[r²SCAN] Sr-Y-Au-Zn compound SrYAu2Zn2 (C2/m): near-Fermi-level density of states (DOS, window half-width ≈ 0.4 eV) = 0.608 states/eV per atom